monoclinic PtVSe₂Te₂ (space group Cm)
functional: vdW-DF-cx
average DOS within approximately ±0.2 eV of the Fermi level: 0.499 states/eV per atom
spin polarization ratio near the Fermi energy: 40.26 %
largest local spin magnetic moment μ_spin: 1.118 μB

monoclinic GeSSe (space group P2₁/m), isolated sheet, 3-layer
functional: PBE+D3(BJ)
average DOS within approximately ±0.2 eV of the Fermi level: 0.123 states/eV per atom